Simulation summary

crystal & case & functional & remark & result \\
\hline
amorphous Ga-Zn oxide (Ga:Zn = 1:5) & O atom (of a hydroxyl; neighbours Zn at 1.92 Å (which has 4 O), Zn at 2.07 Å (4 O), Zn at 2.09 Å (4 O); H at 0.997 Å; 1.0 Å from the defect) at interstitial H (charge +1; as a hydroxyl; nearest metals Zn at 2.3 Å, Zn at 2.4 Å, Zn at 2.5 Å, Zn at 2.7 Å and Zn at 3.0 Å), 1 eV broadening, energy scale calibrated to ZnO's measured peak & r²SCAN with half a core hole & not checked against measurements; a learned potential made the glass & peak cross-section of the O K-edge absorption (the only peak) 1.36 Mb \\
indium zinc oxide (amorphous, 2 In per 1 Zn) & O atom (neighbours Zn at 2.00 Å (which has 4 O), In at 2.07 Å (6 O), In at 2.15 Å (6 O), Zn at 2.16 Å (5 O)), defect-free, melt-quenched sample 8, broadened by 1 eV, energy scale aligned to the experimental peak of ZnO & r²SCAN with a full core hole & not checked against measurements; a learned potential made the glass & peak cross-section of the O K-edge absorption (1st of 3 peaks) 0.75 Mb; peak cross-section of the O K-edge absorption (2nd of 3 peaks) 0.96 Mb; peak cross-section of the O K-edge absorption (3rd of 3 peaks) 0.33 Mb \\
amorphous Ga-Zn oxide (Ga:Zn = 2:1) & O atom (neighbours Ga at 1.86 Å (which has 4 O), Ga at 1.87 Å (4 O), Zn at 1.98 Å (4 O); 2.4 Å from the defect) at an O vacancy (charge +2; the missing O was bonded to 2 Ga and 1 Zn; nearest metals Zn at 1.7 Å, Ga at 2.2 Å, Ga at 2.6 Å, Ga at 3.1 Å and Zn at 3.1 Å), 1 eV broadening, energy scale calibrated to ZnO's measured peak & r²SCAN with a full core hole & not checked against measurements; a learned potential made the glass; includes a lasting rearrangement of the glass & peak cross-section of the O K-edge absorption (the only peak) 1.46 Mb \\
amorphous multicomponent oxide with In, Ga and Zn cations in a mole ratio of 1:3:2 & O atom (neighbours Ga at 1.83 Å (which has 4 O), Ga at 1.88 Å (4 O), Zn at 2.03 Å (4 O)), defect-free, melt-quenched sample 6, broadened by 1 eV, energy scale aligned to the experimental peak of ZnO & r²SCAN with half a core hole & not checked against measurements; a learned potential made the glass & peak cross-section of the O K-edge absorption (1st of 2 peaks) 1.03 Mb; peak cross-section of the O K-edge absorption (2nd of 2 peaks) 1.61 Mb \\
amorphous In-Ga oxide (In:Ga = 1:1) & O atom (neighbours Ga at 1.85 Å (which has 5 O), Ga at 2.02 Å (5 O), In at 2.19 Å (6 O), In at 2.31 Å (6 O)), defect-free, quenched sample 8, 1 eV broadening, energy scale calibrated to ZnO's measured peak & LAK with a full core hole on r²SCAN geometries & not checked against measurements; a learned potential made the glass & peak cross-section of the O K-edge absorption (1st of 2 peaks) 1.14 Mb; peak cross-section of the O K-edge absorption (2nd of 2 peaks) 0.34 Mb \\
amorphous In-Zn oxide (In:Zn = 1:2) & O atom (neighbours Zn at 1.98 Å (which has 4 O), In at 2.18 Å (5 O), In at 2.23 Å (6 O), Zn at 2.24 Å (3 O); 3.2 Å from the defect) at an O vacancy (charge 0; the missing O was bonded to 3 Zn; nearest metals Zn at 1.5 Å, Zn at 1.7 Å, Zn at 1.7 Å, Zn at 2.9 Å and Zn at 3.2 Å), 1 eV broadening, energy scale calibrated to ZnO's measured peak & LAK with a full core hole on r²SCAN geometries & not checked against measurements; a learned potential made the glass & peak cross-section of the O K-edge absorption (1st of 2 peaks) 1.14 Mb; peak cross-section of the O K-edge absorption (2nd of 2 peaks) 0.43 Mb \\
amorphous multicomponent oxide with In, Ga and Zn cations in a mole ratio of 1:4:1 & O atom (neighbours Ga at 1.83 Å (which has 4 O), Ga at 1.85 Å (4 O), In at 2.24 Å (5 O); 2.34 Å from the defect) at an O vacancy (charge +2; the missing O was bonded to 2 Ga and 1 Zn; nearest metals Ga at 2.1 Å, Ga at 2.4 Å, Ga at 2.8 Å, Ga at 3.0 Å and Zn at 3.2 Å), spectral broadening 1 eV, measured ZnO peak used as the energy calibration standard & LAK with a full core hole on r²SCAN geometries & not checked against measurements; a learned potential made the glass & peak cross-section of the O K-edge absorption (1st of 2 peaks) 1.01 Mb; peak cross-section of the O K-edge absorption (2nd of 2 peaks) 0.92 Mb \\
gallium zinc oxide (amorphous, 1 Ga per 1 Zn) & O atom (neighbours Ga at 1.83 Å (which has 4 O), Zn at 1.97 Å (4 O), Zn at 2.07 Å (4 O), Zn at 2.31 Å (4 O)), defect-free, melt-quenched sample 3, broadened by 1 eV, energy scale aligned to the experimental peak of ZnO & r²SCAN with a full core hole & not checked against measurements; a learned potential made the glass & peak cross-section of the O K-edge absorption (1st of 3 peaks) 0.85 Mb; peak cross-section of the O K-edge absorption (2nd of 3 peaks) 1.30 Mb; peak cross-section of the O K-edge absorption (3rd of 3 peaks) 0.35 Mb \\
indium gallium oxide (amorphous, 3 In per 1 Ga) & mean spectrum of 8 random O atoms, defect-free, melt-quenched sample 7, broadened by 1 eV, energy scale aligned to the experimental peak of ZnO & LAK with a full core hole on r²SCAN geometries & not checked against measurements; a learned potential made the glass & peak cross-section of the O K-edge absorption (1st of 2 peaks) 1.05 Mb; peak cross-section of the O K-edge absorption (2nd of 2 peaks) 0.70 Mb \\
indium gallium oxide (amorphous, 1 In per 5 Ga) & O atom (neighbours Ga at 1.84 Å (which has 4 O), Ga at 1.89 Å (4 O), In at 2.10 Å (6 O)), defect-free, melt-quenched sample 2, broadened by 1 eV, energy scale aligned to the experimental peak of ZnO & r²SCAN with half a core hole & not checked against measurements; a learned potential made the glass & peak cross-section of the O K-edge absorption (1st of 3 peaks) 1.01 Mb; peak cross-section of the O K-edge absorption (2nd of 3 peaks) 1.16 Mb; peak cross-section of the O K-edge absorption (3rd of 3 peaks) 0.47 Mb \\
indium zinc oxide (amorphous, 5 In per 1 Zn) & O atom (neighbours In at 2.10 Å (which has 5 O), In at 2.12 Å (5 O), In at 2.18 Å (6 O), In at 2.54 Å (6 O)), defect-free, melt-quenched sample 4, broadened by 1 eV, energy scale aligned to the experimental peak of ZnO & r²SCAN with a full core hole & not checked against measurements; a learned potential made the glass & peak cross-section of the O K-edge absorption (1st of 3 peaks) 1.18 Mb; peak cross-section of the O K-edge absorption (2nd of 3 peaks) 0.68 Mb; peak cross-section of the O K-edge absorption (3rd of 3 peaks) 0.66 Mb \\
amorphous In-Ga-Zn oxide (In:Ga:Zn = 1:1:2) & mean spectrum of 8 random O atoms, defect-free, quenched sample 5, 1 eV broadening, energy scale calibrated to ZnO's measured peak & r²SCAN with a full core hole & not checked against measurements; a learned potential made the glass & peak cross-section of the O K-edge absorption (the only peak) 1.04 Mb \\